Within LC-ωPBE-D3(BJ)/SMD//B3LYP-D4, Si–Ge bond cleavage in SiH2F-GeH3 (a cluster model of SiGe) by F⁻ in aqueous solution (explicit solvation by 3 further H2O, 1 mol dm⁻³ etchant, by an associative mechanism) (remark: this method missed its lab check) is found to have a Gibbs energy at 25 °C of the second transition state, where the silicon–germanium bond breaks, referenced to infinitely separated reactants of 57.1 kJ mol⁻¹ and a Gibbs free energy of the second intermediate (bond cleaved, new group on the central atom) relative to the separated reactants at 25 °C of 57.0 kJ mol⁻¹. Within DLPNO-CCSD(T)/CBS//B3LYP-D4 plus ωB97M-V/SMD solvation, Si–Ge bond cleavage in SiH2(GeH3)-GeH3 (a cluster model of SiGe) by F⁻ in aqueous solution (+1 explicit H2O, [etchant] = 1 M, associative route) (remark: this method missed its lab check; no saddle was found, so a constrained structure stands in for it; with so few waters the separated reactants lie too high, so the etchant seems too reactive) is found to have a Gibbs energy at 25 °C of the second transition state, where the silicon–germanium bond breaks, referenced to infinitely separated reactants of 24.8 kJ mol⁻¹ and a ΔG(isolated reactants → TS3) at 25 °C with the Si-O bond forming in TS3 of 31.3 kJ mol⁻¹. Within ωB97M-V/C-PCM//B3LYP-D4, the attack of HF(aq) that breaks the Si–N bond of SiF3-NHSiH3 (a cluster representing silicon nitride) (explicit solvation by 2 further H2O, 1 mol dm⁻³ etchant, by an associative mechanism) (remark: this method missed its lab check; in ωB97M-V/SMD it lies below a neighboring minimum, so is no barrier from that side) is found to have a relative Gibbs energy of TS2 (hydrogen transfer, 25 °C, separated reactants as zero) of 21.2 kJ mol⁻¹. Within PBE0-D3(BJ)/SMD//B3LYP-D4, solution-phase oxidation of the Si-Si linkage of Si(OH)3-Si(SiH3)(GeH3)2 (a molecular cluster representing SiGe) by CH3C(O)OOH in water (microsolvated by 3 additional H2O, c(etchant) = 1 mol/L, oxidation in multiple steps) (remark: this method missed its lab check; in ωB97M-V/SMD it lies below a neighboring minimum, so is no barrier from that side) is found to have a relative Gibbs energy of TS2 (hydrogen transfer, 25 °C, separated reactants as zero) of 50.5 kJ mol⁻¹. Within ωB97M-V/SMD//B3LYP-D4, HO2⁻-mediated Si–H bond oxidation of the Si model cluster SiH(SiH3)2–H in water (stepwise oxidation, etchant concentration 1 mol/L, no extra explicit H2O) (remark: this method missed its lab check; probably too high, as this functional overestimates saddles with a long O-O bond; with so few waters the separated reactants lie too high, so the etchant seems too reactive) is found to have a Gibbs energy at 25 °C of the 2nd TS (forming bond H–O, breaking bonds Si–H and O–O) minus that of the separated reactants of 55.8 kJ mol⁻¹. the aqueous cleavage of the Si-O bond of Si(OH)3-OCH3 (a cluster model of deposited SiO2) by water (helped by H3PO4) (explicit solvation by 3 further H2O, 1 mol dm⁻³ etchant, by an associative mechanism) was studied in r2SCAN-D4/SMD//B3LYP-D4 (remark: this method missed its lab check; in ωB97M-V/SMD it lies below a neighboring minimum, so is no barrier from that side), where its Gibbs free energy of TS2 (Si–O bond cleavage with H transfer) relative to the separated reactants at 25 °C equals 54.6 kJ mol⁻¹. Within ωB97M-V/SMD//B3LYP-D4, the aqueous cleavage of the Si-O bond of Si(OH)2-O in the ring Si(OH)2O(SiH2O) (a cluster model of strained SiO2) by two HF (3 further explicit waters, etchant at 1 mol/L, its parts already together, associative path) (remark: this method missed its lab check; in ωB97M-V/SMD it lies below a neighboring minimum, so is no barrier from that side) is found to have a G(TS2) − ΣG(isolated reactants) for Si–O bond breaking with 3 H transfers at 25 °C of -10.9 kJ mol⁻¹. the Ga–N bond-breaking reaction with two HF in aqueous etching of GaN, modeled by the Ga(OH)2(H2O)-NHGa(OH)2(H2O) cluster (3 extra explicit H2O, [preassociated etchant] = 1 M, via initial coordination of the entering group to the metal) was studied in PBE0-D3(BJ)/SMD//B3LYP-D4 (remark: this method missed its lab check; includes the metal's uptake of water; the metal may hold too few waters; forms with a further bridge, which can be much lower, were left out), where its Gibbs free energy of TS2 (Ga–F bond formation) relative to the separated reactants at 25 °C equals -13.6 kJ mol⁻¹. Within ωB97M-V/C-PCM//B3LYP-D4, Si-Cl bond cleavage in Si(SiH3)3-Cl (cluster model of halogen-etched Si) by aqueous HF2⁻ (explicit solvation by 3 further H2O, 1 mol dm⁻³ etchant, by an associative mechanism) (remark: this method missed its lab check; no saddle was found, so a constrained structure stands in for it) is found to have a Gibbs energy at 25 °C of the second transition state, where the silicon–chlorine bond breaks, referenced to infinitely separated reactants of -15.5 kJ mol⁻¹. Within ωB97M-V/C-PCM//B3LYP-D4, aqueous HF attack breaking the Si-O bond of Si(CF3)(OH)2-OSiH3 (cluster model of a low-k dielectric film or a silane monolayer) (explicit solvation by 3 further H2O, 1 mol dm⁻³ etchant, by an associative mechanism) (remark: this method missed its lab check; in ωB97M-V/SMD it lies below a neighboring minimum, so is no barrier from that side) is found to have a relative Gibbs energy of TS2 (hydrogen transfer, 25 °C, separated reactants as zero) of 30.1 kJ mol⁻¹ and a ΔG(separated reactants → Si-O cleavage TS3) at 25 °C of 27.2 kJ mol⁻¹. HF-induced splitting of SiH2(GeH3)-GeH3 (SiGe model cluster) at its Si–Ge bond under aqueous conditions (explicit solvation by 4 further H2O, 1 mol dm⁻³ etchant, by an associative mechanism) was studied in r2SCAN-D4/SMD//B3LYP-D4 (remark: this method missed its lab check; in ωB97M-V/SMD it lies below a neighboring minimum, so is no barrier from that side), where its Gibbs energy at 25 °C of the second transition state, where the silicon–germanium bond breaks, referenced to infinitely separated reactants equals 88.9 kJ mol⁻¹ and its Gibbs energy ΔG of transition state 3 (hydrogen transfer step) with respect to infinitely separated reactants at 25 °C equals 84.9 kJ mol⁻¹. the aqueous cleavage of the Si-O bond of Si(OH)3-OC(O)CH3 (a cluster model of deposited SiO2) by HF with H3O⁺ (with 3 extra water molecules treated explicitly, 1 mol L⁻¹ preassembled etchant, via an associative pathway) was studied in ωB97M-V/SMD//B3LYP-D4 (remark: this method missed its lab check; in ωB97M-V/SMD it lies below a neighboring minimum, so is no barrier from that side), where its Gibbs energy at 25 °C of the second transition state, where the silicon–oxygen bond breaks, referenced to infinitely separated reactants equals 5.7 kJ mol⁻¹.